Calculated properties

According to r2SCAN, substitutional tungsten on the hafnium site in triclinic ordered Hf0.5Zr0.5O2 (P-1) (an ordered alloy) has a closest tungsten–oxygen distance, charge state 0 of 2.02 Å, a tungsten displacement from the lattice site in the 0 charge state of 0.04 Å, a closest tungsten–oxygen distance, charge state -1 of 2.05 Å, a tungsten displacement from the lattice site in the -1 charge state of 0.11 Å, a closest tungsten–oxygen distance, charge state -2 of 2.10 Å and a tungsten displacement from the lattice site in the -2 charge state of 0.16 Å.
According to DD-RSH-CAM, tungsten in an interstitial position in Y3Al5O12 garnet has a closest tungsten–oxygen distance, charge state +6 of 1.78 Å, a closest tungsten–oxygen distance, charge state +5 of 1.83 Å, a closest tungsten–oxygen distance, charge state +4 of 1.88 Å, a closest tungsten–oxygen distance, charge state +3 of 2.02 Å, a closest tungsten–oxygen distance, charge state +2 of 2.00 Å and a closest tungsten–oxygen distance, charge state 0 of 2.16 Å.
According to r2SCAN, W on Li's site in ferroelectric LiTaO3 (R3c) has a closest tungsten–oxygen distance, charge state +5 of 1.85 Å, a tungsten displacement from the lattice site in the +5 charge state of 0.14 Å, a closest tungsten–oxygen distance, charge state +4 of 1.85 Å, a tungsten displacement from the lattice site in the +4 charge state of 0.16 Å, a closest tungsten–oxygen distance, charge state +3 of 1.96 Å and a tungsten displacement from the lattice site in the +3 charge state of 0.19 Å.
At the DD-RSH-CAM level, substitutional tungsten on the dysprosium site in cubic Dy2O3 (dysprosia) (Ia-3) (on the 8a site with 6 O neighbours at a mean 2.28 Å) shows a closest tungsten–oxygen distance, charge state +3 of 1.92 Å, a tungsten displacement from the lattice site in the +3 charge state of 0.00 Å, a closest tungsten–oxygen distance, charge state +2 of 1.98 Å, a tungsten displacement from the lattice site in the +2 charge state of 0.00 Å, a closest tungsten–oxygen distance, charge state +1 of 2.04 Å and a tungsten displacement from the lattice site in the +1 charge state of 0.00 Å.
According to r2SCAN, interstitial W in Cu2O (Pn-3m) (remark: the guest may have taken a host atom's site; this charge state isn't settled) has a closest tungsten–oxygen distance, charge state +3 of 1.86 Å.
According to DD-RSH-CAM, substitutional tungsten on the strontium site in cubic STO (remark: this charge state isn't settled) has a closest tungsten–oxygen distance, charge state +4 of 1.71 Å, a tungsten displacement from the lattice site in the +4 charge state of 0.77 Å, a closest tungsten–oxygen distance, charge state +2 of 1.97 Å and a tungsten displacement from the lattice site in the +2 charge state of 0.94 Å.
At the DD-RSH-CAM level, tungsten in an interstitial position in rhombohedral ZnInGaO4 (indium gallium zinc oxide) (R3m) (remark: the guest may have taken a host atom's site; this charge state isn't settled) shows a closest tungsten–oxygen distance, charge state +6 of 1.78 Å, a closest tungsten–oxygen distance, charge state +5 of 1.80 Å and a closest tungsten–oxygen distance, charge state +4 of 1.92 Å.
At the r2SCAN level, tungsten in an interstitial position in α-quartz germania (remark: the guest may have taken a host atom's site; this charge state isn't settled) shows a closest tungsten–oxygen distance, charge state +6 of 1.76 Å.
At the DD-RSH-CAM level, substitutional tungsten on the cerium site in ceria (cerium dioxide) (remark: this charge state isn't settled) shows a closest tungsten–oxygen distance, charge state +3 of 1.79 Å and a tungsten displacement from the lattice site in the +3 charge state of 0.13 Å.
According to DD-RSH-CAM, tungsten in an interstitial position in monoclinic gallium(III) oxide (remark: this charge state isn't settled) has a closest tungsten–oxygen distance, charge state +6 of 1.76 Å, a closest tungsten–oxygen distance, charge state +5 of 1.93 Å, a closest tungsten–oxygen distance, charge state +4 of 1.99 Å, a closest tungsten–oxygen distance, charge state +3 of 1.98 Å and a closest tungsten–oxygen distance, charge state +2 of 1.98 Å.
According to HSE06, tungsten in an interstitial position in alpha-aluminum oxide (R-3c) (remark: the guest may have taken a host atom's site) has a closest tungsten–oxygen distance, charge state +5 of 1.84 Å, a closest tungsten–oxygen distance, charge state +4 of 1.90 Å and a closest tungsten–oxygen distance, charge state +3 of 2.01 Å.
At the r2SCAN level, tungsten in an interstitial position in o-hafnia (Pca21) shows a closest tungsten–oxygen distance, charge state 0 of 2.10 Å.
According to DD-RSH-CAM, substitutional tungsten on the niobium site in ferroelectric LN (R3c) has a closest tungsten–oxygen distance, charge state +1 of 1.80 Å, a tungsten displacement from the lattice site in the +1 charge state of 0.04 Å, a closest tungsten–oxygen distance, charge state 0 of 1.79 Å, a tungsten displacement from the lattice site in the 0 charge state of 0.09 Å, a closest tungsten–oxygen distance, charge state -1 of 1.94 Å and a tungsten displacement from the lattice site in the -1 charge state of 0.13 Å.
At the r2SCAN level, substitutional tungsten on the lanthanum site in hexagonal lanthana (P-3m1) (remark: this charge state isn't settled) shows a closest tungsten–oxygen distance, charge state -2 of 1.91 Å and a tungsten displacement from the lattice site in the -2 charge state of 0.59 Å.
At the DD-RSH-CAM level, tungsten in an interstitial position in ferroelectric orthorhombic zirconium dioxide (remark: this charge state isn't settled) shows a closest tungsten–oxygen distance, charge state +6 of 1.85 Å, a closest tungsten–oxygen distance, charge state +5 of 1.85 Å, a closest tungsten–oxygen distance, charge state +4 of 1.93 Å, a closest tungsten–oxygen distance, charge state +3 of 2.02 Å, a closest tungsten–oxygen distance, charge state +2 of 2.04 Å and a closest tungsten–oxygen distance, charge state +1 of 2.06 Å.
At the DD-RSH-CAM level, tungsten in an interstitial position in B-tantala shows a closest tungsten–oxygen distance, charge state 0 of 2.07 Å.